Calculated properties

Task: estimate the r2SCAN meta-GGA result for H interstitial in amorphous In-Ga-Zn-O (In:Ga:Zn = 1:1:2) (model 1 (162 atoms/cell)) (remark: a learned potential made the glass; not checked against measurements).
Answer: mean energy over all O sites, relative to the most stable form found (charge +1) 0.73 eV and standard deviation of the energy over all O sites (charge +1) 0.35 eV

Q: What does r2SCAN meta-GGA give for oxygen vacancy in amorphous InGaZnO4 (model 5 (168 atoms/cell)) (remark: a learned potential made the glass; not checked against measurements)?
A: The mean energy over all O sites, relative to the most stable form found (charge +2, each only locally relaxed) is 1.50 eV and the standard deviation of the energy over all O sites (charge +2, each only locally relaxed) is 0.59 eV.

Q: What does r2SCAN meta-GGA give for an O vacancy in amorphous Ga-Zn oxide (Ga:Zn = 1:2) (156-atom sample no. 2) (remark: a learned potential made the glass; not checked against measurements)?
A: The mean energy over all O sites, relative to the most stable form found (charge +2, each only locally relaxed) is 1.96 eV and the standard deviation of the energy over all O sites (charge +2, each only locally relaxed) is 0.79 eV.

Q: What does r2SCAN meta-GGA give for interstitial H in amorphous Ga-Zn oxide (Ga:Zn = 1:1) (162-atom sample no. 2) (remark: a learned potential made the glass; not checked against measurements)?
A: The mean energy over all O sites, relative to the most stable form found (charge +1) is 0.76 eV and the standard deviation of the energy over all O sites (charge +1) is 0.39 eV.

Task: estimate the r2SCAN meta-GGA result for an O vacancy in amorphous In-Ga oxide (In:Ga = 1:2) (180-atom sample no. 8) (remark: a learned potential made the glass; not checked against measurements).
Answer: mean energy over all O sites, relative to the most stable form found (charge +2, each only locally relaxed) 2.27 eV and standard deviation of the energy over all O sites (charge +2, each only locally relaxed) 0.87 eV

Q: What does r2SCAN meta-GGA give for interstitial H in amorphous In-Ga-Zn oxide (In:Ga:Zn = 5:1:3) (168-atom sample no. 1) (remark: a learned potential made the glass; not checked against measurements)?
A: The mean energy over all O sites, relative to the most stable form found (charge +1) is 0.82 eV and the standard deviation of the energy over all O sites (charge +1) is 0.37 eV.

Task: estimate the r2SCAN meta-GGA result for interstitial H in amorphous In-Ga-Zn oxide (In:Ga:Zn = 2:1:2) (161-atom sample no. 2) (remark: a learned potential made the glass; not checked against measurements).
Answer: mean energy over all O sites, relative to the most stable form found (charge +1) 0.98 eV and standard deviation of the energy over all O sites (charge +1) 0.38 eV